DFT results

Formula; Symmetry; System; Method; Remark; Bulk modulus [GPa]
trigonal Ta2Li2SeO3; P3m1; -; MACE-MPA-0 (machine-learned potential); -; 128
cubic La3GeN; Pm-3m; -; PET-OMat-S (machine-learned potential); -; 71
monoclinic MgSbS2I; C2/m; -; PET-OMAD-S (machine-learned potential); -; 38
tetragonal Mn2LuBaO6; P4/mmm; -; DFT-PBEsol; -; 178
tetragonal AlCu2Au; P4/mmm; -; EAM (force field); -; 113
orthorhombic Zn2Ca3Sr3; Pmm2; -; PET-OMat-S (machine-learned potential); -; 18
tetragonal CoRuSi; P4/nmm; -; DFT-PBEsol; -; 252
tetragonal Ga2TiCd; P4/mmm; -; DFT-HSE06; -; 102
rhombohedral RhV3Ti2; R-3m; -; DFT-HSE06; -; 198
tetragonal NiCoCaSi2; I-4m2; -; PET-OMat-S (machine-learned potential); -; 104
rhombohedral CoHfSi; R-3m; constrained to the VCoSi lattice; DFT-r2SCAN; -; 310
CoPdAs; Pnma; -; DFT (LDA); -; 212
NiIr7; I4/mmm; -; DFT-r2SCAN; -; 355
hexagonal Bi2NiV6; P-62m; constrained to the Ti6NiBi2 lattice; DFT-r2SCAN; doubtful; 60
monoclinic ZnHg3S3Te; Pm; -; MACE-MPA-0 (machine-learned potential); -; 43
tetragonal Co7LuCa2P3; I-4m2; -; MACE-MPA-0 (machine-learned potential); -; 133
hexagonal NbKSe2; P63/mmc; -; MACE-MPA-0 (machine-learned potential); -; 69
rhombohedral YMg2AsO6; R3; -; SevenNet-l3i5 (machine-learned potential); -; 151
RhCoNi2Pt2; Cm; -; MACE-MPA-0 (machine-learned potential); -; 219
tetragonal PdRu3Hf8; P4/mmm; -; DFT-PBEsol; -; 158
trigonal LiGeBiSe3; P3m1; -; rev-vdW-DF2; -; 41
orthorhombic AlGa2P2As; Pmm2; -; PET-MAD-S 1.6 (machine-learned potential); -; 73
rhombohedral AlAgBa2; R3m; -; PET-OMat-S (machine-learned potential); -; 23
TaRuFeIn; F-43m; on the lattice of TaRuFeAl; DFT-PBEsol; -; 346